C4H12Cu2F4N2O4 (space group #15)
functional: r2SCAN+rVV10
C 2p PDOS per atom integrated over occupied states: 2.4
C 2p-band center vs. VBM (occupied states): -5.67 eV
O 2p PDOS per atom integrated over occupied states: 5.0
O 2p-band center vs. VBM (occupied states): -5.46 eV
F 2p PDOS per atom integrated over occupied states: 5.7
F 2p-band center vs. VBM (occupied states): -4.02 eV

Pd6Pt3Ga (space group #11)
functional: DFT-r2SCAN
Ga 4p PDOS per atom integrated over occupied states: 2.0
EF-referenced center of mass of the occupied Ga 4p partial DOS: -4.06 eV